Calculated properties

Si₈C₇Ge [#25], neutral vacant carbon site (site 5 of 5), 64-atom cell, from the pure elements; PET-OMAD-S (machine-learned potential) (remark: doubtful); E_f 3.58 eV
(100) Mg₂Pd₅Al surface [#55], 13.5 Å film; r2SCAN+SOC; work function 4.08 eV
YRh₄Ge₂ [#136], substitutional copper impurity at the rhodium site, 1 in 16; DFT-PBEsol; average DOS within approximately ±0.4 eV of the Fermi level 0.650 states/eV per atom
Cu₂HgSnS₄ [#121], substitutional silver impurity at the mercury site, 1 in 4; DFT-r2SCAN; a 5.562 Å; lattice constant c 10.95 Å; average distance from the dopant site to its 4 nearest neighbors 2.518 Å; per-atom volume change ΔV/V0 -0.836 %